DFT results

When InCrSeF₂ (P4/mmm, #123) is calculated with r²SCAN, the electrons per atom (filled shells, Se 4p) is 4.5, the band centre from the Fermi level (filled shells, Se 4p) is -4.07 eV, the electrons per atom (filled shells, F 2p) is 5.6 and the band centre from the Fermi level (filled shells, F 2p) is -6.69 eV.
When C₆H₄Cl₃CsN₂O₃ (P2₁/m, #11) is calculated with r2SCAN+rVV10, the electrons per atom (filled shells, Cs 5p) is 6.0, the band centre from the valence band top (filled shells, Cs 5p) is -6.95 eV, the electrons per atom (filled shells, C 2p) is 2.3, the band centre from the valence band top (filled shells, C 2p) is -6.00 eV, the electrons per atom (filled shells, O 2p) is 4.8 and the band centre from the valence band top (filled shells, O 2p) is -3.53 eV.